Computed values

At the PBEsol level, the band of the C-H stretch of CH3 bonded to C (the highest in wavenumber of 3 such; one mode per cell) at the reacting site after the step Hf(NEtMe)4 → Hf(NEtMe)3* + NEtMe* on bare β-Si3N4(0001) (1.5 nm² cell) (remark: not checked against measurements; the product may have lower forms) shows an IR intensity per cell from the dynamic dipole normal to the surface of 0.1 km/mol.
At the r2SCAN + T-matrix and Boltzmann transport level, Sn on As's site in zinc-blende InAs [F-43m] (charge -1, no free-carrier scattering, 1e20 defects/cm³) (remark: this method missed its lab check on dopants that give free carriers; the defect's scattering is probably a little low; the host's gap nearly or wholly closes in this functional) shows a LTC at 300 K with the defect modelled solely by changes in interatomic force constants of 18.6 W/m·K.
At the LAK ΔSCF on r2SCAN geometries level, an O atom (neighbours Ga at 1.88 Å (which has 3 O), In at 2.10 Å (5 O), In at 2.14 Å (5 O); 2.59 Å from the defect) at an O vacancy holding one H (charge -1; as H on metal; the missing O was bonded to 3 In; nearest metals Ga at 1.6 Å, In at 2.1 Å, In at 2.1 Å, In at 2.2 Å and In at 3.9 Å) in amorphous multicomponent oxide with In, Ga and Zn cations in a mole ratio of 10:1:1 (remark: not checked against measurements; a learned potential made the glass; it may ionize in a larger cell; metals trap two of the electrons, and in HSE06 such forms are almost never as stable as charge +1; without the cell's charged background, about 0.2 eV higher per unit of positive charge) shows an oxygen 1s core-level binding energy minus its mean value in the film without defects of -0.42 eV.
According to transition-state theory on PBE0-D3(BJ), the gas-phase reaction Zr(tBu)4 → ZrH(tBu)3 + Me2C=CH2 (remark: not checked against measurements) has a common logarithm of the unimolecular rate coefficient in the high-pressure limit (s⁻¹), 200 °C of -3.1, a common logarithm of the unimolecular rate coefficient in the high-pressure limit (s⁻¹), 300 °C of -0.2 and a common logarithm of the unimolecular rate coefficient in the high-pressure limit (s⁻¹), 400 °C of 1.8.
According to r2SCAN+rVV10//rev-vdW-DF2, surface decomposition of SiH2Cl* to SiHCl* + H* on the Si termination of CoSi2(111) (remark: the same calculation in rev-vdW-DF2 missed its lab check) has an energy barrier for the surface reaction from the adsorbed initial state of 0.07 eV.
According to ωB97M-V//ωB97X-D3(BJ), gaseous CuI2 (name: copper diiodide) has a contribution of iodine 5p atomic orbitals to the molecular orbital holding the excess electron in the relaxed anion of 62 %, a contribution of copper 3d atomic orbitals to the molecular orbital holding the excess electron in the relaxed anion of 38 % and a root-mean-square (RMS) radius of the orbital occupied by the extra electron in the geometry-optimized anion of 2.3 Å.
At the RPBE//rev-vdW-DF2 level, Mo(C6H6) adsorbed on the (110) facet of Mo3Si with Si as the terminating layer (remark: the same calculation in rev-vdW-DF2 missed its lab check) shows a ΔE_f (vs. Mo(s), CH4(g), H2(g)) of 6.81 eV.
At the r2SCAN ΔSCF on r2SCAN+rVV10 geometries level, a surface O atom (bonded to Al, and to Si of the adsorbate; level with the adsorbate-free surface's top heavy atom) beside reacted SiCl4 (split into Cl3Si (on O) and Cl (with no bond to the surface)) on (10-10)-oriented AlN whose outermost Al atoms each carry one OH and whose outermost N atoms each carry one H (coverage 1.08 per nm²) (remark: its lab check passed, but had no case like this; the surface is metastable, as it has a lower form; other products may be lower) shows an O 1s core-electron binding energy (CEBE) from the adsorbate-free substrate's vacuum level on a scale anchored to one measured line of 536.10 eV.